Compound  Space group  Case  Method  Remark  Result
SrN2  I4/mmm, No. 139  H(i)⁰ center, 24-atom cell, N-rich  PET-MAD-S 1.6 (machine-learned potential)  -  ΔEf 0.62 eV
TiGeO4  Cmmm  (010) surface, 12.9 Å film  MACE-MPA-0 (machine-learned potential)  -  surface energy γ 0.71 J m-2
AlInPAs  Pm, No. 6  -  PBEsol  -  ρ_calc 4.287 g/cm³; mean nearest-neighbour (NN) spacing 2.449 Å; length of lattice vector a 7.063 Å; b-axis length 4.076 Å; c 9.998 Å; conventional unit cell angle β 90.09 °
HgMgSeTe  R3m, No. 160  -  PBE  -  formation energy per atom -0.63 eV/atom
ZrWS3Se  P3m1  neutral W vacancy, 24-atom cell  rev-vdW-DF2  -  DOS within ~0.4 eV of EF 0.543 states/eV per atom
MoNiP  P-62m, No. 189  Va(Mo)⁰ center, 27-atom cell, from the pure elements  revPBE  doubtful: it includes the strain energy of another functional's geometry  ΔEf 0.29 eV
Pd3P2S8  P-3m1, No. 164  -  PBEsol  doubtful: it includes the strain energy of another functional's geometry  formation energy per atom -0.35 eV/atom
HfTi6N7  I4/mmm, No. 139  -  WC  -  DOS within ~0.4 eV of EF 0.414 states/eV per atom
Rb2N2O3Se2S  Pm, No. 6  -  AM05  doubtful  electron effective mass 1.29 m0
ScPd5I2  I4/mmm, No. 139  2D slab, 1 layer  LDA  -  calculated E_gap 0.00 eV
NiAl3  R-3m, No. 166  Cd(Al) center (3-fold site), 3.7% Cd  vdW-DF-cx  -  DOS within ~0.4 eV of EF 0.354 states/eV per atom
Ga3AlN4  Cm, No. 8  (010) surface plane, 7.9 Å film  HSE06@PBE  -  VBM depth below vacuum 6.55 eV